Simulation summary

rhombohedral InAlPAs (space group R3m); DFT (PBEsol); calculated minimum direct band gap 0.764 eV
CdO (space group F-43m), neutral Cd vacancy, 32-atom cell; LAK; total magnetization of the cell 2 μB; maximum site-projected spin moment 0.302 μB